Calculations on Be₂Zn₂Se₃S (space group C2) with r2SCAN yield a calculated VBM–CBM gap of 3.10 eV. With r2SCAN, we obtain for CrVGe₂ (space group Pbam) (remark: the magnetic order is undecided) a maximum magnetic moment on an individual atom of 2.35 μB, a saturation magnetic polarisation J_s of 0.00 T and a magnitude of the spin polarisation of the Fermi-level density of states of 0.00 %. With r2SCAN, we obtain for LiGdCl2 (space group P63/mmc) a heat of formation of -1.79 eV atom⁻¹. With r2SCAN, we obtain for Pd₅Mn (space group P6/mmm) a ρ of 9.60 g/cm^3, a decomposition energy (negative if stable) of 321 meV per atom, a crystal binding energy relative to isolated atoms of 3.89 eV atom⁻¹ and a DOS at E_F of 0.80 per eV per atom. With r²SCAN+rVV10, we obtain for Nb₄P₃N (space group P6₃/mmc) a heat of formation of -1.10 eV atom⁻¹. With r2SCAN, we obtain for the (321) facet of Pa₃N₄ (space group I4̄3d) a surface energy γ of 1.28 J m⁻². With r²SCAN+U+rVV10, we obtain for MoOCl₃ (molybdenum trichloride oxide) (space group P4̄2₁m) a ρ of 3.25 g/cm^3 and a decomposition energy (negative if stable) of -19 meV per atom. As measured, MoOCl3 (monoclinic, P21/c) has a density of 3.151 g/cm³ (single crystal, X-ray density, X-ray diffraction). With r2SCAN, we obtain for the (101) surface of Fe3Se4 (space group C2/m) a surface energy γ of 0.05 J m⁻². Calculations on Mn₂ZnSiS₅ (space group C222) with r²SCAN+rVV10 yield a heat of formation of -0.94 eV atom⁻¹. With r2SCAN, we obtain for VN (vanadium(III) nitride) (space group P6₃/mmc) (spin-restricted) a calculated VBM–CBM gap of 0.00 eV. Experiment gives VN (NaCl type, Fm-3m) a band gap of 0 eV (a metal, no gap). With r2SCAN, we obtain for Ti2FeGa (space group Fm-3m) a heat of formation of -0.35 eV atom⁻¹. With r²SCAN+U, we obtain for Fe3V2O8 (space group Cmc21) a magnetic moment per atom of 0.46 μB per atom. With r2SCAN, we obtain for Al₂BeY₂O₇ (space group P4̄2₁m) a bulk modulus B of 144 GPa. Calculations on In₃Te₄Br (space group Cc) with r²SCAN+rVV10 yield a calculated VBM–CBM gap of 1.25 eV. With r2SCAN, we obtain for GaPdAg₃O₄ (space group P2₁/m) a volume per atom of 13.2 A^3/atom. Calculations on Mo₇C₂ (space group P2₁/c) with r2SCAN yield a magnetic moment per atom of 0.00 μB per atom. Calculations on the (100) facet of CuMgAs (space group Pnma) with r2SCAN yield a surface energy γ of 0.82 J m⁻². With r2SCAN, we obtain for SnCa₂S₄ (space group P2₁/m) a heat of formation of -1.38 eV atom⁻¹. Calculations on Ru₄Si₃ (space group Pnma) with PBEsol+DMFT at 600 K with a fixed double counting yield a magnetic-ion contribution to the states at the poorer edge of the DMFT gap (0 if there is no gap or a wide band sets it) of 0.00 %. With r2SCAN, we obtain for HfMnN (space group P2₁/m) a maximum magnetic moment on an individual atom of 3.21 μB, a saturation magnetic polarisation J_s of 0.00 T, a magnitude of the spin polarisation of the Fermi-level density of states of 0.00 % and an E(lowest non-FM order) − E(FM) of -11.9 meV per magnetic atom. Calculations on VTeF (space group R-3m) with r²SCAN+rVV10 yield a ρ of 5.83 g/cm^3, a decomposition energy (negative if stable) of 153 meV per atom, a crystal binding energy relative to isolated atoms of 4.42 eV atom⁻¹ and a DOS at E_F of 0.16 per eV per atom. Calculations on MoFe₃O₆ (space group R3̄) (transition: Curie) with HSE06 fit to orders yield a T_C^MFA (HSE06 total-energy mapping) of 946 K, a Weiss temperature θ from exchange constants fitted to HSE06 spin-configuration energies of -689 K, a spin-wave bandwidth (HSE06, total-energy mapping) of 280 meV and a spin-wave stiffness D from HSE06 energy mapping of 257 meV Å². Calculations on LiFePO₄ (lithium iron(II) phosphate) (space group Pnma) with HSE06 yield a calculated lowest direct bandgap of 4.19 eV, a ρ of 3.60 g/cm^3 and a decomposition energy (negative if stable) of -7 meV per atom. Experiment gives LiFePO4 (Pnma) a density of 3.58 g/cm³ (triphylite). Calculations on NbFeAgLiO₅ (space group P31m) with a learned potential, on a structure that the potential relaxed and DFT didn't yield a volume of the MLFF-optimized structure without DFT optimization of 12.39 A^3/atom, a MLIP formation energy (MLIP-relaxed structure, no DFT relaxation) of -1.958 eV atom⁻¹ and a machine-learned force field energy above the hull of competing phases (MLFF-optimised geometry, not optimised by DFT) of 112 meV per atom. Calculations on Cu2Zn2O3 (space group R-3m) with r2SCAN yield a ρ of 5.59 g/cm^3, a decomposition energy (negative if stable) of 181 meV per atom and a crystal binding energy relative to isolated atoms of 3.72 eV atom⁻¹. With r2SCAN, we obtain for Os₄CoWSc₂B₂ (space group P4/mbm) (plane: (0 0 1), along: 1 0 0) an ideal strength τ_max for (001)[100] shear of 30.1 GPa and a shear strain at peak stress of 25 %. Calculations on GaTaO2 (space group Pmm2) with r2SCAN yield a magnetic moment per atom of 0.00 μB per atom. Calculations on Lu2RuO6 (space group I41/acd) with r2SCAN yield a magnetic moment per atom of 0.00 μB per atom. With r2SCAN, we obtain for Hf₂AlO₃ (space group Pmmn) a ρ of 8.92 g/cm^3, a decomposition energy (negative if stable) of 224 meV per atom, a crystal binding energy relative to isolated atoms of 6.90 eV atom⁻¹ and a DOS at E_F of 0.16 per eV per atom. With r²SCAN+rVV10, we obtain for CsNaAu2 (space group R-3m) a heat of formation of -0.25 eV atom⁻¹. With G0W0@r²SCAN (with r²SCAN's spin-orbit coupling added), we obtain for β′-As2Te3 (space group P21/m) a calculated G0W0+SOC direct band gap of 0.58 eV and a calculated minimum direct gap minus fundamental gap from G0W0 with spin-orbit coupling of 0.05 eV. With r2SCAN, we obtain for Ag₃V₄Ba₃ (space group P1̄) a magnetic moment per atom of 0.00 μB per atom.